{"compound": "argutite (germanium(IV) oxide)", "system": "N–N complex (N_O–N_O), charge +1, spin 1/2, about C1 symmetry, nucleus: Ge with 5 O at 1.86 to 1.94 Å and 1 N at 1.96 Å, 2.74 Å from the atom with the most spin", "method": "r2SCAN on HSE06 geometries", "remark": "this charge is never the stable one", "⁷³Ge NQCC (eQV_zz/h) [MHz]": 29.7, "net unpaired spin inside the atomic Voronoi polyhedron [electrons]": 0.015}
{"compound": "wurtzite AlN", "space_group": "P63mc", "system": "Ca on Al's site next to Ge on Al's site, charge +1, spin 1/2, about C1 symmetry, nucleus: Ge with 4 N at 1.81 to 1.88 Å, part of the defect, 5.25 Å from the atom with the most spin", "method": "PBEsol on HSE06 geometries", "⁷³Ge NQCC (eQV_zz/h) [MHz]": 17.9, "net unpaired spin inside the atomic Voronoi polyhedron [electrons]": 0.000}
{"compound": "α-quartz silicon(IV) oxide", "space_group": "#154", "system": "Ge–Zr complex (Ge_Si–Zr_Si), charge -1, spin 1/2, about C1 symmetry, nucleus: Ge with 4 O at 1.80 to 1.95 Å, part of the defect and with the most spin", "method": "r2SCAN on HSE06 geometries", "remark": "a lower, rearranged state exists", "⁷³Ge NQCC (eQV_zz/h) [MHz]": 39.3, "net unpaired spin inside the atomic Voronoi polyhedron [electrons]": 0.527}